Calculations on a neutral Sb vacancy (site 1 of 3) in In5PAsSb3 [Imm2] (30-atom cell, from the pure elements) with PBEsol yield a defect formation energy of 2.04 eV. Calculations on neutral interstitial Sb in In₇AlAs₃Sb₅ [P3m1] (relative to the pure elements, supercell of 48 atoms) with PET-OMat-S (machine-learned potential) yield a defect formation energy of 1.97 eV.